Calculated properties

At the PBE0-D3(BJ)//ωB97X-D3(BJ) level, gas-phase HfF<sub>4</sub>(PH<sub>3</sub>) fragmenting into HfF<sub>3</sub>(PH<sub>3</sub>) and atomic fluorine (remark: not checked against measurements) shows a bond dissociation energy at 0 K of 6.77 eV.

According to B2GP-PLYP-D3(BJ)//ωB97X-D3(BJ), gas-phase ZrF<sub>4</sub>(OH<sub>2</sub>) fragmentation yielding ZrF<sub>4</sub> and H<sub>2</sub>O (remark: not checked against measurements) has a bond dissociation energy at 0 K of 0.72 eV.

According to PBE0-D3(BJ)//ωB97X-D3(BJ), gas-phase Si(SiH<sub>3</sub>)F<sub>2</sub> fragmenting into Si(SiH<sub>3</sub>)F and atomic fluorine (remark: not checked against measurements) has a bond dissociation energy at 0 K of 5.41 eV.

At the CCSD(T)//ωB97X-D3(BJ) level, gas-phase CFClBr<sub>2</sub> fragmenting into CFBr<sub>2</sub> and atomic chlorine (remark: not checked against measurements) shows a bond dissociation energy at 0 K of 3.16 eV.

At the ωB97M-V//ωB97X-D3(BJ) level, gas-phase Ni(CO)<sub>3</sub>(OH<sub>2</sub>) fragmentation yielding Ni(CO)<sub>3</sub> and H<sub>2</sub>O (remark: not checked against measurements) shows a bond dissociation energy at 0 K of 0.17 eV.

At the CCSD(T)//ωB97X-D3(BJ) level, the gas-phase dissociation Si(NMe2)(OEt) → Si(OEt) + NMe2 (remark: not checked against measurements) shows a bond dissociation energy at 0 K of 4.01 eV.

According to ωB97M-V//ωB97X-D3(BJ), the gas-phase dissociation GaH2Ph → GaHPh + H (remark: not checked against measurements) has a bond dissociation energy at 0 K of 3.46 eV.

At the r2SCAN-D4//ωB97X-D3(BJ) level, the gas-phase dissociation Zr(OtBu)2 → Zr(OtBu) + OtBu (remark: not checked against measurements) shows a bond dissociation energy at 0 K of 5.00 eV.

According to CCSD(T)//ωB97X-D3(BJ), gas-phase RhF<sub>2</sub>(OH) fragmenting into RhF(OH) and atomic fluorine (remark: not checked against measurements) has a bond dissociation energy at 0 K of 3.03 eV.

At the r2SCAN-D4//ωB97X-D3(BJ) level, the gas-phase dissociation Ag(MeCp) → Ag + MeCp (remark: not checked against measurements) shows a bond dissociation energy at 0 K of 1.37 eV.

At the CCSD(T)//ωB97X-D3(BJ) level, the gas-phase dissociation CF3SO3H → CF2SO2OH + F (parent molecule: trifluoromethanesulfonic acid) (remark: not checked against measurements) shows a bond dissociation energy at 0 K of 5.24 eV.

At the PBE0-D3(BJ)//ωB97X-D3(BJ) level, gas-phase CH<sub>2</sub>FCH<sub>2</sub> fragmentation yielding CH<sub>2</sub>F and CH<sub>2</sub> (parent molecule: 2-fluoroethyl radical) (remark: not checked against measurements) shows a bond dissociation energy at 0 K of 4.25 eV.

At the PBE0-D3(BJ)//ωB97X-D3(BJ) level, gas-phase IrO<sub>2</sub>F fragmenting into IrOF and atomic oxygen (remark: not checked against measurements) shows a bond dissociation energy at 0 K of 4.28 eV.

According to r2SCAN-D4//ωB97X-D3(BJ), the gas-phase dissociation GeCl3(SMe) → GeCl3 + SMe (remark: not checked against measurements) has a bond dissociation energy at 0 K of 2.88 eV.

According to B2GP-PLYP-D3(BJ)//ωB97X-D3(BJ), gas-phase Ta(SH)<sub>5</sub> fragmentation yielding Ta(SH)<sub>4</sub> and SH (remark: not checked against measurements) has a bond dissociation energy at 0 K of 2.69 eV.

At the PBE0-D3(BJ)//ωB97X-D3(BJ) level, the gas-phase dissociation InCpMe2 → InCpMe + CH3 (remark: not checked against measurements) shows a bond dissociation energy at 0 K of 2.43 eV.